Computed values

crystal & space group & case & method & remark & result \\
\hline
tetragonal Lu$_{2}$Ba$_{3}$O$_{6}$ & I4/mmm & - & G₀W₀@r²SCAN (with r²SCAN's spin-orbit coupling added) & - & theoretical spin-orbit-corrected G0W0 minimum direct gap 4.11 eV; theoretical energy difference between the lowest direct and fundamental quasiparticle gaps (G₀W₀ including spin–orbit coupling) 0.00 eV \\
tetragonal CrCd$_{7}$Cu$_{16}$O$_{32}$ & I$\bar{4}$ & - & r²SCAN+U & the magnetic order is undecided & largest atom-resolved magnetic moment 2.48 μB; J$_{s}$ 0.07 T; modulus of the electron spin polarization P(E$_{F}$) 44 %; magnetic energy difference ΔE = E$_{other}$ − E$_{FM}$ (lowest-energy other order) -6 meV per magnetic atom \\
rhombohedral Sr$_{2}$PoO & R$\bar{3}$m & - & r²SCAN & - & ε$_{elec}$ from r2SCAN 5.90 \\
Co6Ge2Si & Amm2 & - & r²SCAN & the magnetic order is undecided & largest atom-resolved magnetic moment 1.80 μB; J$_{s}$ 0.00 T; modulus of the electron spin polarization P(E$_{F}$) 0.00 %; magnetic energy difference ΔE = E$_{other}$ − E$_{FM}$ (lowest-energy other order) 0.0 meV per magnetic atom \\
Mg8Pt4B & Fd-3m & - & r²SCAN & - & bulk modulus B$_{0}$ 93 GPa \\
orthorhombic MoTiN$_{2}$(011) surface & Pnma & - & r²SCAN & - & surface energy σ 1.84 J m⁻² \\
monoclinic VTiCrTe$_{4}$ & Cm & - & r²SCAN & - & ρ 6.18 g cm⁻³; formation energy with respect to competing phases 22 meV atom⁻¹; cohesive energy 3.77 eV per atom; Fermi-level density of states 0.24 per eV per atom \\
monoclinic LaAs$_{5}$ & P2$_{1}$/m & - & HSE & - & theoretical minimum direct band gap 0.46 eV; theoretical fundamental gap including spin–orbit effects 0.46 eV \\
monoclinic Al$_{2}$GaP$_{3}$ & Cc & Cr incorporated on the Al sublattice & the study of a defect (r²SCAN, against HSE06's band edges) & - & E$_{f}$(defect) at E$_{F}$ = (E$_{V}$ + E$_{C}$)/2 for the most favorable chemical potentials 1.69 eV; E$_{form}$ (lowest-energy defect site, midgap E$_{F}$, growth conditions favouring the defect) 1.69 eV \\
DyCd3 & Cmcm & - & r²SCAN & - & bulk modulus B$_{0}$ 64 GPa \\
α-Ga$_{5}$Fe$_{6}$ & - & - & r²SCAN & - & Wulff shape elongation 1.012; flatness of the Wulff polyhedron 1.12; proportion of the equilibrium particle surface occupied by the dominant facet type 15 %; area-averaged γ of the equilibrium crystal shape (ECS) 1.67 J m⁻²; 5 nm particle formation energy 0.065 eV per atom; Wulff shape sphericity Ψ 0.96 \\
hexagonal Al$_{3}$LaGe$_{3}$ & P6$_{3}$/mmc & - & r²SCAN & - & ρ 4.50 g cm⁻³; formation energy with respect to competing phases 40 meV atom⁻¹; cohesive energy 4.12 eV per atom; Fermi-level density of states 0.09 per eV per atom \\
orthorhombic Ni$_{4}$Pa$_{3}$Si$_{4}$ & Immm & - & r²SCAN & - & enthalpy of formation -0.76 eV per atom \\
orthorhombic Ni$_{2}$W(015) surface & Immm & NSP calculation & r²SCAN & - & vacuum work function 5.06 eV \\
Hf2B3 & Cmcm & interstitial Ag & r²SCAN & - & change in total magnetization of the cell upon insertion of one Ag atom 0.00 μB \\
Ta2Nb3C4F & C2/m & no spin & r²SCAN & - & enthalpy of formation -0.84 eV per atom \\